Calculated properties

Task: estimate the DFT (r2SCAN) result for SrMg$_{2}$In$_{2}$ (space group I4/mmm, #139).
Answer: cell volume per atom 28.1 Å^3/atom

Task: estimate the r2SCAN+rVV10 result for Rb$_{2}$PbP$_{2}$S$_{6}$ (space group R-3m, #166).
Answer: electron effective mass m* 0.17 m_e

Task: estimate the r2SCAN+rVV10 result for CsNaGe$_{2}$Br$_{6}$ (space group C2/c, #15).
Answer: normalized first moment of the occupied Br 4p projected density of states about the VBM -1.91 eV

Q: What does DFT (r2SCAN) give for Mo$_{2}$IrPd (space group Pmm2, #25)?
A: The Mo–Ir nearest-neighbor distance is 2.73 angstrom and the Mo–Pd nearest-neighbor distance is 2.73 angstrom.

Q: What does DFT (r2SCAN) give for Sr$_{2}$CoScAsO$_{3}$ (space group P4/nmm, #129)?
A: The n(Co 3d) per atom summed over filled states is 8.0, the centroid of the occupied Co 3d PDOS (E$_{F}$ = 0) is -1.86 eV, the n(Sc 3d) per atom summed over filled states is 1.3, the centroid of the occupied Sc 3d PDOS (E$_{F}$ = 0) is -4.60 eV, the n(As 4s) per atom summed over filled states is 1.7 and the centroid of the occupied As 4s PDOS (E$_{F}$ = 0) is -11.72 eV.

Q: What does DFT (r2SCAN) give for YNiSiN (space group P4/nmm, #129)?
A: The bulk elastic modulus is 163 GPa.

Q: What does DFT (r2SCAN) give for Ta$_{5}$Al$_{3}$B (space group P6$_{3}$/mcm, #193)?
A: The wavelength of the reflectance dip is 690 nm and the reflectance at the dip minimum is 53 %.

Q: What does DFT (r2SCAN) give for EuYSi$_{2}$O$_{7}$ (space group C2, #5)?
A: The average Bader volume per Eu atom is 15.9 Å³, the average Bader volume per Y atom is 13.0 Å³, the average Bader volume per Si atom is 2.8 Å³ and the average Bader volume per O atom is 16.0 Å³.

Task: estimate the DFT (r2SCAN) result for Sc$_{2}$NiAg (space group P4/mmm, #123).
Answer: average Bader volume per Sc atom 11.5 Å³, average Bader volume per Ni atom 22.0 Å³ and average Bader volume per Ag atom 25.8 Å³

Q: What does DFT (r2SCAN) give for SrMgAg$_{2}$Zn$_{2}$ (space group P-3m1, #164)?
A: The optical reflectivity R at 450 nm is 58 %, the optical reflectivity R at 550 nm is 68 %, the optical reflectivity R at 633 nm is 80 % and the optical reflectivity R at 650 nm is 80 %.

Q: What does DFT (r2SCAN) give for PtIn6Si2O9 (space group Fm-3m)?
A: The ⟨q$_{Bader}$⟩(Pt) is -1.37 e, the ⟨q$_{Bader}$⟩(In) is 1.41 e, the ⟨q$_{Bader}$⟩(Si) is 3.30 e and the ⟨q$_{Bader}$⟩(O) is -1.52 e.

Task: estimate the DFT (r2SCAN) result for the 119Sn Mössbauer spectrum of Sr3Pd2Sn2 (space group Pbcm).
Answer: ⟨δ⟩ relative to CaSnO$_{3}$ or SnO$_{2}$ 1.80 mm/s